Within r2SCAN+rVV10, FrYbCoSe3 (Cmcm) is found to have a modulus of the Yb atomic spin moment with SO coupling of 0.51 Bohr magnetons, a modulus of the Co atomic spin moment with SO coupling of 2.29 Bohr magnetons and a spin contribution to the total magnetic moment with SOC of 0.70 μB per formula unit.